Relaxed structures from a DFT study of interstitial H in amorphous In-Si oxide (In:Si = 14:1)

They can include metastable forms and reference structures, such as a clean host or a free molecule. Learned potentials proposed many of the starting structures, and made any amorphous part.

A periodic cell (HIn56O92Si4, charge -1), relaxed in r2SCAN:
153
Lattice="12.5708 0 0 0 12.5708 0 0 0 12.5708" pbc="T T T"
O 10.386 0.457 0.232
In 8.607 4.999 0.246
O 11.157 7.851 0.225
O 1.297 0.423 0.359
O 10.906 5.236 0.362
O 12.214 10.44 0.352
In 5.176 3.374 0.936
O 7.568 1.2 1.092
In 2.604 6.401 1.096
O 1.681 4.504 1.242
In 11.959 1.183 1.251
Si 10.94 6.617 1.255
O 6.498 7.3 1.323
O 2.225 8.801 1.329
O 4.416 10.635 1.261
In 3.119 12.42 1.276
O 3.387 2.146 1.473
O 4.585 5.463 1.491
In 6.559 12.017 1.57
O 9.37 6.728 1.734
In 8.282 8.607 1.81
O 8.57 4.227 2.139
In 11.76 10.328 2.344
Si 5.592 6.422 2.383
O 12.069 6.6 2.352
O 7.04 10.163 2.518
O 0.461 2.258 2.655
O 5.982 2.7 2.696
O 9.962 9.494 2.676
In 8.142 2.296 2.785
In 2.237 3.399 2.941
Si 1.99 8.708 2.938
O 11.919 12.309 2.902
O 10.225 1.964 2.997
In 4.97 9.626 2.98
O 2.085 7.046 3.139
O 4.706 7.504 3.188
O 2.606 12.295 3.23
O 5.491 12.03 3.401
O 6.433 5.58 3.489
O 0.553 9.242 3.515
In 8.611 5.628 3.702
In 11.535 3.33 3.867
O 8.153 7.746 3.916
O 3.069 9.459 3.891
O 8.271 0.197 3.952
O 3.711 4.503 3.956
In 0.901 0.586 4.133
In 0.076 6.428 4.285
O 0.783 4.378 4.369
In 10.391 0.232 4.496
In 4.075 0.502 4.54
In 5.632 3.789 4.464
O 10.611 5.157 4.499
In 7.146 11.053 4.595
O 2.451 2.001 4.707
In 9.841 8.982 4.678
O 7.798 3.241 4.843
In 3.339 6.392 4.828
O 5.63 9.592 5.01
O 10.997 10.75 4.964
O 11.929 1.742 5.219
O 11.362 7.756 5.384
O 5.345 1.865 5.492
H 1.396 6.824 5.491
In 6.833 7.804 5.645
In 7.554 1.291 5.731
In 0.202 9.885 5.736
O 8.252 9.684 5.801
O 0.924 11.9 5.823
O 8.199 5.995 5.931
In 1.899 3.55 6.046
In 3.792 9.639 5.99
O 4.769 7.275 6.143
O 9.558 1.026 6.337
O 3.735 11.91 6.304
O 6.765 12.058 6.373
O 3.019 5.174 6.533
In 10.307 6.136 6.468
O 5.768 4.374 6.605
O 1.95 9.035 6.565
In 7.864 4.106 6.925
In 11.067 2.205 7.147
O 0.177 3.627 7.304
In 1.967 0.258 7.382
O 9.959 4.143 7.387
O 2.814 2.247 7.542
In 5.08 2.424 7.519
O 7.273 2.096 7.705
O 9.624 7.831 7.68
O 6.877 8.236 7.738
In 4.557 5.792 7.78
O 12.028 6.119 7.796
O 12.223 9.65 7.804
In 5.323 11.718 7.803
In 8.47 9.817 7.911
O 12.491 0.913 8.128
O 4.212 9.946 8.136
O 9.726 11.467 8.204
Si 0.17 4.809 8.427
In 11.769 11.511 8.565
In 1.965 9.276 8.663
In 11.416 7.938 8.834
In 8.459 0.504 8.86
O 4.697 0.791 8.898
O 1.713 5.054 8.854
O 3.449 7.405 8.92
O 1.653 11.393 8.871
O 6.997 11.248 9.002
O 4.699 3.928 9.056
O 7.823 4.684 9.054
In 8.053 6.87 9.109
In 5.296 8.49 9.131
O 10.181 2 9.268
In 2.752 3.237 9.479
In 9.834 4.193 9.668
O 5.928 6.51 9.653
O 12.012 4.178 9.795
O 0.788 7.867 9.752
O 10.079 6.431 9.934
O 8.293 8.905 9.879
In 12.126 1.772 10.196
O 1.751 1.622 10.362
O 7.145 1.641 10.42
In 6.423 3.645 10.365
In 2.326 6.455 10.413
O 11.136 9.369 10.529
O 12.082 12.207 10.56
O 8.916 12.087 10.805
In 5.247 0.644 10.934
In 7.396 10.473 11.021
In 1.641 11.978 10.954
O 5.607 9.084 11.149
O 2.064 9.815 11.1
O 2.268 4.313 11.253
In 9.603 8.077 11.383
O 9.05 3.436 11.501
O 4.662 2.555 11.596
O 8.043 6.684 11.654
In 5.919 6.789 11.833
In 0.305 8.73 11.799
In 10.585 11.178 11.764
O 3.586 12.157 11.752
In 8.694 1.355 11.922
O 3.787 7.222 12.011
O 1.067 6.687 12.143
O 6.333 11.871 12.104
O 12.457 2.636 12.171
O 6.424 4.628 12.219
In 0.202 4.718 12.184
In 3.779 9.477 12.226
In 2.136 2.438 12.367
O 8.762 9.7 12.547

A periodic cell (HIn56O92Si4, charge -1), relaxed in HSE06:
153
Lattice="12.5708 0 0 0 12.5708 0 0 0 12.5708" pbc="T T T"
O 10.464 0.496 0.171
O 11.171 7.809 0.181
O 1.313 0.36 0.327
In 8.657 5.008 0.254
O 12.166 10.403 0.359
O 10.988 5.21 0.484
In 5.149 3.43 0.928
O 7.683 1.201 1.114
In 2.608 6.484 1.134
In 12.053 1.137 1.2
O 4.299 10.564 1.217
Si 10.975 6.641 1.287
O 6.509 7.311 1.318
In 3.136 12.381 1.257
O 3.352 2.211 1.424
O 1.667 4.666 1.352
O 2.205 8.655 1.401
O 4.586 5.493 1.49
In 6.677 12.063 1.623
O 9.4 6.757 1.745
In 8.288 8.617 1.815
O 8.57 4.269 2.148
Si 5.602 6.44 2.378
O 12.076 6.766 2.406
In 11.748 10.324 2.351
O 7.025 10.166 2.511
O 0.437 2.259 2.626
O 5.989 2.716 2.652
O 9.932 9.55 2.693
In 8.138 2.352 2.794
In 2.218 3.405 2.913
In 4.967 9.647 2.943
O 11.919 12.308 2.884
Si 1.982 8.7 3.018
O 10.171 1.965 3.078
O 4.703 7.529 3.156
O 2.608 12.361 3.196
O 2.09 7.075 3.342
O 5.452 12.017 3.35
O 6.429 5.589 3.484
O 0.559 9.306 3.544
In 8.62 5.671 3.698
In 11.527 3.308 3.87
O 8.139 7.763 3.924
O 3.076 9.541 3.864
O 8.227 0.144 3.956
O 3.723 4.47 3.957
In 0.892 0.595 4.12
O 0.771 4.336 4.336
In 0.036 6.401 4.327
In 5.642 3.771 4.447
In 10.366 0.238 4.472
In 4.067 0.525 4.518
O 10.604 5.144 4.49
In 7.102 11.032 4.617
O 2.437 2.006 4.688
In 9.813 9.02 4.684
O 7.765 3.207 4.849
In 3.411 6.353 4.833
O 5.591 9.577 4.999
O 10.98 10.777 4.978
O 11.93 1.723 5.214
O 11.27 7.764 5.386
O 5.339 1.856 5.474
In 7.552 1.261 5.734
H 1.159 6.693 5.664
In 6.835 7.804 5.658
In 0.182 9.914 5.726
O 8.225 9.683 5.822
O 0.965 11.896 5.795
O 8.2 5.978 5.927
In 3.744 9.792 5.934
In 1.89 3.558 6.01
O 4.852 7.159 6.13
O 9.557 1.021 6.306
O 3.737 11.956 6.303
O 6.712 12.051 6.37
O 2.99 5.184 6.525
In 10.285 6.142 6.468
O 1.955 9.046 6.502
O 5.766 4.324 6.607
In 7.859 4.086 6.921
In 11.054 2.189 7.133
O 0.174 3.62 7.268
In 1.935 0.272 7.378
O 9.944 4.122 7.377
O 2.81 2.243 7.519
In 5.084 2.4 7.508
O 7.277 2.069 7.699
O 9.616 7.833 7.714
In 4.562 5.752 7.756
O 11.98 6.099 7.826
O 6.884 8.229 7.752
O 12.23 9.668 7.794
In 5.317 11.712 7.834
In 8.456 9.804 7.936
O 12.468 0.881 8.105
O 4.221 9.922 8.089
O 9.693 11.462 8.227
Si 0.131 4.777 8.411
In 1.959 9.271 8.582
In 11.727 11.508 8.558
In 11.416 7.936 8.833
In 8.446 0.503 8.898
O 4.751 0.801 8.913
O 1.664 5.048 8.87
O 3.469 7.352 8.908
O 1.717 11.375 8.852
O 4.678 3.921 9.042
O 6.991 11.267 9.033
O 7.818 4.668 9.056
In 8.061 6.868 9.126
In 5.288 8.462 9.11
O 10.173 1.965 9.266
In 2.718 3.256 9.429
O 11.977 4.099 9.741
In 9.826 4.181 9.653
O 5.961 6.512 9.68
O 0.818 7.915 9.718
O 10.064 6.423 9.941
O 8.279 8.91 9.901
In 12.123 1.768 10.185
O 1.743 1.6 10.269
O 7.188 1.677 10.447
In 6.394 3.663 10.365
In 2.312 6.448 10.395
O 11.135 9.358 10.518
O 12.107 12.189 10.531
O 8.909 12.089 10.845
In 1.678 11.959 10.912
In 5.315 0.668 10.953
O 5.593 9.095 11.107
In 7.383 10.478 11.051
O 2.064 9.843 11.182
O 2.277 4.258 11.269
In 9.601 8.083 11.384
O 9.134 3.456 11.526
O 4.723 2.58 11.593
O 8.072 6.684 11.693
In 10.6 11.189 11.749
O 3.58 12.364 11.745
In 5.952 6.775 11.834
In 0.294 8.727 11.778
In 8.755 1.391 11.926
O 3.81 7.203 12.003
O 1.086 6.686 12.097
In 2.224 2.314 12.245
O 12.551 2.618 12.153
O 6.448 4.637 12.216
In 3.785 9.372 12.211
O 6.324 11.867 12.171
In 0.285 4.689 12.305
O 8.757 9.689 12.552

A periodic cell (HIn56O92Si4, charge -1), relaxed in r2SCAN:
153
Lattice="12.5708 0 0 0 12.5708 0 0 0 12.5708" pbc="T T T"
O 8.841 9.756 0
O 11.204 7.794 0.077
In 8.577 5.085 0.224
O 1.42 0.367 0.308
O 10.436 0.486 0.261
O 10.974 5.18 0.405
O 12.247 10.441 0.351
In 5.128 3.379 0.902
O 7.579 1.357 1.043
In 2.658 6.521 1.05
In 12.114 1.133 1.167
Si 10.952 6.632 1.177
O 6.484 7.21 1.307
O 3.981 10.434 1.274
In 3.209 12.37 1.284
O 1.646 4.753 1.434
O 3.333 2.191 1.502
O 4.533 5.422 1.484
O 9.353 6.742 1.524
O 2.034 8.402 1.684
In 7.098 12.006 1.728
In 8.304 8.564 1.827
O 8.45 4.351 2.129
O 12.058 6.752 2.293
In 11.754 10.341 2.338
Si 5.514 6.42 2.356
O 6.893 9.963 2.352
O 0.408 2.318 2.627
O 10.133 9.203 2.631
O 5.89 2.819 2.702
In 8.037 2.454 2.781
In 2.204 3.437 2.938
In 4.904 9.662 2.925
O 11.972 12.334 2.856
O 4.488 7.484 3.047
O 10.063 1.976 3.096
O 2.641 12.379 3.232
Si 1.892 8.668 3.266
O 5.53 11.977 3.302
O 8.629 11.823 3.351
O 6.285 5.702 3.595
O 0.518 9.441 3.655
In 8.483 5.557 3.838
H 7.415 1.075 3.926
In 11.475 3.281 3.878
O 8.216 7.688 3.924
O 3.07 9.549 3.961
In 0.915 0.616 4.144
O 3.627 4.506 4.083
O 1.805 7.214 4.052
In 12.442 6.332 4.213
In 10.316 0.161 4.335
O 0.707 4.42 4.412
In 4.149 0.547 4.472
In 5.576 3.839 4.502
O 10.539 5.127 4.492
In 7.171 10.989 4.587
O 2.442 2.055 4.703
In 9.902 8.969 4.665
O 7.756 3.552 4.871
In 3.55 6.443 4.877
O 5.632 9.566 4.975
O 11.001 10.751 4.969
O 11.923 1.703 5.19
O 11.4 7.678 5.419
O 5.318 1.923 5.516
In 7.512 1.397 5.699
In 6.901 7.855 5.685
O 8.299 9.637 5.808
In 0.226 9.976 5.766
O 1 11.945 5.835
In 1.971 3.648 6.018
In 3.781 9.811 5.974
O 9.512 1.044 6.137
O 8.191 6.083 6.069
O 4.909 7.263 6.225
O 3.794 12.01 6.29
O 6.823 12.081 6.317
In 10.306 6.133 6.516
O 1.98 9.044 6.547
O 2.893 5.392 6.58
O 5.692 4.379 6.661
In 7.825 4.172 6.963
In 11.043 2.17 7.081
O 0.221 3.611 7.269
In 1.988 0.336 7.389
O 9.958 4.123 7.367
O 2.848 2.319 7.545
In 5.076 2.434 7.562
O 7.285 2.123 7.695
O 9.668 7.875 7.695
In 4.542 5.808 7.828
O 12.053 6.093 7.806
O 6.946 8.337 7.773
O 12.235 9.673 7.799
In 5.39 11.782 7.787
In 8.542 9.865 7.912
O 12.477 0.928 8.107
O 4.242 10.027 8.11
O 9.752 11.546 8.185
Si 0.192 4.769 8.409
In 1.962 9.282 8.628
In 11.787 11.519 8.597
In 11.439 7.944 8.834
O 1.661 11.411 8.829
In 8.464 0.538 8.898
O 4.749 0.811 8.941
O 1.72 5.032 8.911
O 3.435 7.474 8.912
In 5.305 8.525 9.043
O 7.034 11.35 9.033
O 4.721 3.945 9.123
O 7.845 4.729 9.055
In 8.062 6.929 9.122
O 10.16 2.003 9.245
In 2.783 3.253 9.512
In 9.867 4.227 9.641
O 5.905 6.538 9.584
O 12.018 4.106 9.748
O 0.788 7.883 9.719
O 10.091 6.445 9.923
O 8.355 8.991 9.884
In 12.159 1.812 10.142
O 1.791 1.579 10.279
In 6.493 3.667 10.342
In 2.329 6.496 10.393
O 7.164 1.667 10.462
O 11.165 9.438 10.496
O 12.11 12.253 10.573
O 8.941 12.152 10.846
In 1.676 11.961 10.904
In 5.353 0.588 10.996
O 5.696 9.136 11.036
O 2.057 9.808 11.064
In 7.447 10.531 11.059
O 2.312 4.285 11.343
In 9.609 8.127 11.366
O 9.035 3.52 11.475
O 7.997 6.733 11.544
O 4.555 2.433 11.641
O 3.676 12.013 11.664
In 5.894 6.81 11.788
In 0.317 8.736 11.765
In 10.614 11.199 11.776
In 8.789 1.447 11.937
O 3.819 7.324 11.958
In 3.923 9.683 11.977
O 1.105 6.693 12.086
O 0.005 2.611 12.153
O 6.375 4.635 12.174
In 2.271 2.329 12.272
In 0.312 4.699 12.324
O 6.354 11.8 12.302

A periodic cell (HIn56O92Si4, charge -1), relaxed in HSE06:
153
Lattice="12.5708 0 0 0 12.5708 0 0 0 12.5708" pbc="T T T"
O 11.22 7.762 0.027
O 10.485 0.515 0.215
In 8.572 5.083 0.226
O 1.426 0.358 0.297
O 11.018 5.169 0.44
O 12.207 10.414 0.365
In 5.1 3.402 0.906
In 2.671 6.539 1.021
O 7.638 1.317 1.073
In 12.139 1.137 1.161
Si 10.959 6.638 1.16
O 6.475 7.217 1.301
O 3.991 10.416 1.267
In 3.184 12.328 1.277
O 3.304 2.249 1.491
O 1.636 4.814 1.464
O 4.532 5.443 1.467
O 9.354 6.763 1.462
O 2.045 8.377 1.721
In 7.085 12.001 1.75
In 8.309 8.565 1.838
O 8.476 4.361 2.133
O 12.013 6.827 2.313
Si 5.517 6.421 2.354
O 6.892 9.956 2.354
In 11.757 10.337 2.356
O 0.395 2.334 2.625
O 5.905 2.835 2.676
O 10.106 9.25 2.651
In 8.042 2.465 2.778
In 2.192 3.463 2.935
In 4.911 9.642 2.921
O 11.977 12.337 2.853
O 10.052 1.977 3.126
O 4.502 7.48 3.063
O 2.648 12.432 3.216
Si 1.898 8.662 3.293
O 5.524 11.967 3.312
O 8.6 11.83 3.386
O 6.294 5.683 3.571
O 0.53 9.455 3.665
H 7.388 1.095 3.929
In 11.467 3.276 3.889
In 8.48 5.538 3.86
O 8.229 7.665 3.933
O 3.079 9.562 3.954
In 0.912 0.648 4.136
O 3.645 4.514 4.061
O 1.801 7.231 4.11
In 12.432 6.329 4.199
In 10.304 0.161 4.325
O 0.701 4.431 4.413
In 4.152 0.553 4.472
In 5.58 3.828 4.493
O 10.536 5.108 4.495
In 7.158 10.976 4.603
O 2.431 2.08 4.695
In 9.905 8.965 4.675
O 7.747 3.556 4.875
In 3.552 6.425 4.884
O 5.625 9.551 4.98
O 11.004 10.751 4.968
O 11.925 1.714 5.197
O 11.367 7.643 5.407
O 5.309 1.925 5.509
In 7.516 1.385 5.698
In 6.911 7.843 5.694
O 8.297 9.624 5.814
In 0.235 10.03 5.763
O 1.022 11.978 5.815
In 1.954 3.643 6.021
In 3.776 9.875 5.953
O 9.518 1.042 6.121
O 8.197 6.068 6.087
O 4.95 7.189 6.209
O 3.799 12.034 6.291
O 6.801 12.082 6.308
In 10.298 6.123 6.523
O 1.987 9.105 6.535
O 2.917 5.355 6.585
O 5.701 4.345 6.671
In 7.822 4.155 6.97
In 11.033 2.157 7.085
O 0.217 3.61 7.267
In 1.977 0.34 7.394
O 9.948 4.108 7.377
O 2.84 2.306 7.55
In 5.074 2.42 7.557
O 7.287 2.102 7.687
O 9.68 7.885 7.698
In 4.566 5.786 7.817
O 12.03 6.087 7.821
O 6.955 8.314 7.781
O 12.238 9.703 7.79
In 5.403 11.781 7.797
In 8.543 9.844 7.921
O 12.462 0.91 8.111
O 4.28 10.02 8.07
O 9.731 11.536 8.199
Si 0.166 4.759 8.412
In 1.962 9.296 8.6
In 11.753 11.521 8.605
In 11.434 7.957 8.827
O 1.71 11.413 8.828
In 8.458 0.529 8.924
O 4.785 0.807 8.947
O 1.687 5.035 8.925
O 3.433 7.48 8.895
In 5.304 8.516 9.03
O 7.045 11.354 9.04
O 4.708 3.924 9.123
O 7.832 4.71 9.064
In 8.054 6.917 9.137
O 10.159 1.983 9.254
In 2.759 3.267 9.497
In 9.851 4.214 9.645
O 5.894 6.534 9.581
O 11.992 4.078 9.731
O 0.789 7.92 9.694
O 10.065 6.44 9.911
O 8.345 8.982 9.889
In 12.154 1.801 10.153
O 1.79 1.581 10.267
In 6.471 3.657 10.344
In 2.316 6.521 10.362
O 7.174 1.677 10.481
O 11.152 9.434 10.489
O 12.128 12.236 10.562
In 1.694 11.963 10.886
O 8.943 12.149 10.868
In 5.365 0.588 11.008
O 5.676 9.161 11.004
O 2.051 9.822 11.098
In 7.448 10.528 11.064
O 2.315 4.268 11.345
In 9.597 8.119 11.367
O 9.061 3.522 11.497
O 7.984 6.721 11.537
O 4.575 2.418 11.661
In 0.304 8.748 11.744
O 3.679 12.026 11.676
In 5.892 6.795 11.787
In 10.618 11.204 11.777
O 3.832 7.331 11.941
In 8.798 1.449 11.95
In 3.925 9.679 11.97
O 0.036 2.613 12.148
O 1.124 6.7 12.055
In 2.289 2.31 12.249
O 6.367 4.629 12.166
O 6.369 11.806 12.305
In 0.345 4.696 12.352
O 8.836 9.737 12.564

A periodic cell (HIn56O92Si4, charge -1), relaxed in r2SCAN:
153
Lattice="12.5708 0 0 0 12.5708 0 0 0 12.5708" pbc="T T T"
O 8.784 9.682 0.033
O 10.761 5.621 0.13
O 1.471 0.44 0.212
In 8.588 5.073 0.234
O 10.449 0.373 0.265
O 12.387 10.572 0.254
O 11.193 8.204 0.488
In 5.174 3.402 0.878
In 2.572 6.365 0.899
In 12.069 4.219 1.017
In 12.191 0.87 1.12
O 7.684 1.309 1.063
O 4.045 10.47 1.234
In 3.257 12.457 1.155
O 1.647 4.459 1.296
Si 10.921 6.812 1.254
O 3.395 2.215 1.373
O 6.443 7.304 1.361
O 4.498 5.429 1.541
O 2.101 8.273 1.708
In 6.856 12.117 1.749
O 9.416 6.878 1.879
In 8.253 8.662 1.865
O 8.678 4.318 2.146
In 11.709 10.13 2.121
O 12.12 6.459 2.244
Si 5.52 6.42 2.382
O 6.924 10.116 2.517
O 0.557 2.024 2.604
O 6.001 2.725 2.646
In 8.155 2.409 2.769
O 9.853 9.713 2.802
In 4.834 9.658 2.927
O 11.887 12.123 2.866
In 2.264 3.285 2.975
O 2.683 12.368 3.115
O 10.104 1.791 3.176
O 4.574 7.459 3.205
Si 1.86 8.595 3.259
O 5.413 11.979 3.317
O 6.384 5.59 3.487
In 11.453 3.315 3.592
O 0.429 9.332 3.568
In 8.586 5.686 3.74
O 8.118 0.031 3.822
In 0.916 0.391 4.014
O 8.155 7.776 3.986
O 2.984 9.547 3.952
O 1.804 7.173 4.106
O 3.662 4.37 4.163
O 0.807 4.343 4.341
In 12.473 6.249 4.258
In 10.257 12.56 4.328
In 5.673 3.752 4.449
In 4.083 0.514 4.498
O 10.568 5.144 4.54
In 7.03 10.962 4.632
O 2.358 1.918 4.798
O 7.798 3.24 4.829
In 9.851 8.983 4.756
In 3.59 6.395 4.879
O 5.531 9.536 4.99
O 11.993 1.893 5.176
O 10.908 10.746 5.225
O 5.387 1.826 5.445
O 11.426 7.709 5.364
H 0.244 2.279 5.497
In 7.594 1.246 5.676
In 6.882 7.833 5.729
O 8.219 9.685 5.842
In 0.177 9.863 5.758
O 0.932 11.887 5.787
In 2.121 3.682 6.008
O 8.182 5.99 5.971
In 3.707 9.787 5.981
O 9.627 0.995 6.118
O 4.946 7.199 6.256
O 3.75 11.97 6.295
O 6.753 12.047 6.382
In 10.295 6.113 6.503
O 5.729 4.333 6.571
O 2.907 5.447 6.607
O 1.935 9.002 6.574
In 7.83 4.108 6.946
In 10.964 2.233 7.13
O 0.243 3.623 7.097
In 1.982 0.374 7.283
O 9.928 4.12 7.37
O 2.919 2.32 7.53
In 5.151 2.38 7.501
O 7.336 2.071 7.646
O 9.676 7.864 7.631
In 4.582 5.77 7.848
O 12.058 6.066 7.762
O 6.946 8.311 7.809
O 12.234 9.69 7.835
In 5.335 11.725 7.844
In 8.516 9.866 7.947
O 12.5 1.004 8.013
O 4.198 9.965 8.121
O 9.744 11.532 8.207
Si 0.188 4.704 8.312
In 11.809 11.61 8.446
In 1.956 9.311 8.665
In 11.444 7.92 8.813
O 1.688 11.489 8.763
In 8.458 0.509 8.915
O 4.774 0.816 8.935
O 1.688 4.911 8.897
O 4.833 3.917 9.022
O 3.454 7.361 8.961
O 7.848 4.687 9.082
In 5.274 8.47 9.071
O 7.005 11.307 9.072
O 10.14 1.956 9.242
In 8.074 6.922 9.154
In 2.92 3.247 9.533
O 11.948 3.987 9.557
In 9.854 4.217 9.682
O 5.976 6.53 9.651
O 0.793 7.861 9.668
O 10.076 6.464 9.91
O 8.422 8.965 9.904
In 12.159 1.867 10.131
O 7.282 1.626 10.423
O 1.765 1.744 10.371
In 6.474 3.625 10.405
In 2.231 6.373 10.392
O 12.138 12.286 10.465
O 11.197 9.328 10.567
In 1.741 12.069 10.829
O 8.953 12.072 10.847
In 5.427 0.576 10.962
O 5.705 9.134 11.038
O 2.086 9.861 10.967
In 7.452 10.481 11.09
O 2.811 4.427 11.298
In 9.669 8.097 11.431
O 4.914 2.5 11.562
O 9.143 3.475 11.552
In 10.688 11.193 11.644
O 3.726 12.036 11.605
O 8.052 6.779 11.693
In 0.39 8.738 11.748
In 5.914 6.841 11.822
In 8.846 1.385 11.924
O 3.857 7.361 12.016
In 3.891 9.601 11.985
O 1.069 6.78 12.088
O 12.423 2.619 12.217
O 6.456 4.698 12.237
O 6.372 11.81 12.306
In 2.031 2.732 12.36

A periodic cell (HIn56O92Si4, charge -1), relaxed in HSE06:
153
Lattice="12.5708 0 0 0 12.5708 0 0 0 12.5708" pbc="T T T"
O 8.763 9.675 0.024
O 1.445 0.4 0.215
O 10.486 0.409 0.234
In 8.6 5.059 0.231
O 10.769 5.571 0.154
O 12.337 10.526 0.286
O 11.168 8.143 0.385
In 5.165 3.419 0.883
In 2.591 6.388 0.876
In 12.077 4.206 1.049
In 12.203 0.896 1.126
O 7.716 1.248 1.103
Si 10.914 6.802 1.23
O 4.045 10.47 1.238
In 3.216 12.45 1.168
O 3.368 2.246 1.348
O 1.654 4.503 1.282
O 6.452 7.297 1.373
O 4.51 5.434 1.528
O 2.115 8.239 1.76
In 6.832 12.084 1.75
O 9.413 6.872 1.861
In 8.265 8.657 1.854
O 8.649 4.314 2.146
O 12.113 6.532 2.241
In 11.742 10.177 2.189
Si 5.529 6.41 2.386
O 6.924 10.096 2.518
O 0.584 2.032 2.594
O 5.996 2.727 2.632
In 8.133 2.41 2.77
O 9.893 9.656 2.784
In 4.836 9.634 2.923
O 11.9 12.165 2.886
In 2.256 3.328 2.965
O 2.679 12.393 3.128
O 10.062 1.774 3.186
O 4.583 7.445 3.21
Si 1.871 8.58 3.301
O 5.415 11.962 3.327
In 11.387 3.327 3.531
O 6.391 5.572 3.485
O 0.456 9.349 3.603
In 8.591 5.697 3.72
O 8.118 12.551 3.862
In 0.925 0.483 4.033
O 8.162 7.767 3.992
O 3.004 9.54 3.963
O 3.691 4.385 4.128
In 12.459 6.235 4.234
O 1.798 7.183 4.176
In 10.241 12.563 4.324
O 0.829 4.359 4.355
In 4.089 0.504 4.506
In 5.675 3.73 4.451
O 10.548 5.135 4.53
In 7.02 10.933 4.643
In 9.859 8.969 4.749
O 2.404 1.955 4.771
O 7.778 3.184 4.835
In 3.597 6.373 4.88
O 5.528 9.511 4.994
O 11.98 1.992 5.16
O 10.916 10.737 5.172
O 11.389 7.664 5.348
O 5.381 1.812 5.454
H 0.118 2.556 5.476
In 7.597 1.207 5.689
In 6.895 7.812 5.731
O 8.231 9.669 5.842
In 0.19 9.943 5.76
O 0.921 11.955 5.777
In 2.128 3.667 6.005
O 8.186 5.964 5.969
In 3.715 9.818 5.978
O 9.637 0.974 6.115
O 4.984 7.132 6.238
O 3.739 11.975 6.308
O 6.714 12.025 6.374
In 10.284 6.098 6.492
O 5.75 4.292 6.58
O 2.951 5.397 6.605
O 1.934 9.087 6.585
In 7.84 4.077 6.938
In 10.953 2.209 7.134
O 0.251 3.611 7.093
In 1.963 0.381 7.295
O 9.927 4.096 7.365
O 2.916 2.3 7.535
In 5.161 2.358 7.507
O 7.345 2.039 7.646
O 9.681 7.858 7.633
In 4.614 5.738 7.836
O 12.029 6.052 7.763
O 6.945 8.293 7.806
O 12.22 9.736 7.821
In 8.503 9.854 7.948
In 5.335 11.712 7.863
O 12.48 0.987 8.027
O 4.212 9.944 8.115
O 9.715 11.527 8.215
Si 0.163 4.692 8.301
In 11.76 11.619 8.484
In 1.945 9.37 8.661
In 11.444 7.932 8.79
O 1.721 11.516 8.785
In 8.449 0.502 8.947
O 4.804 0.803 8.944
O 1.655 4.913 8.891
O 4.831 3.893 9.022
O 3.496 7.3 8.955
O 7.848 4.665 9.076
In 5.279 8.446 9.074
O 7.016 11.304 9.068
O 10.143 1.937 9.247
In 8.082 6.913 9.15
In 2.898 3.263 9.505
O 11.927 3.964 9.538
O 0.802 7.9 9.62
In 9.842 4.2 9.678
O 6.013 6.533 9.673
O 10.064 6.459 9.9
O 8.405 8.959 9.898
In 12.156 1.862 10.145
In 2.22 6.382 10.347
O 7.284 1.622 10.441
O 1.764 1.763 10.378
In 6.474 3.62 10.41
O 11.191 9.351 10.54
O 12.144 12.282 10.474
In 1.755 12.088 10.837
O 8.957 12.066 10.871
In 5.42 0.589 10.982
O 5.684 9.172 11.009
O 2.09 9.877 10.985
In 7.446 10.482 11.086
O 2.802 4.437 11.26
In 9.657 8.107 11.408
O 4.948 2.51 11.582
O 9.137 3.459 11.55
O 3.72 12.078 11.637
O 8.067 6.773 11.717
In 0.369 8.755 11.72
In 10.69 11.199 11.666
In 5.94 6.829 11.835
In 8.834 1.376 11.946
O 1.128 6.841 12.045
O 3.909 7.385 12.047
In 3.894 9.593 11.995
O 12.452 2.636 12.218
O 6.467 4.694 12.232
In 2.033 2.773 12.348
O 6.375 11.816 12.301
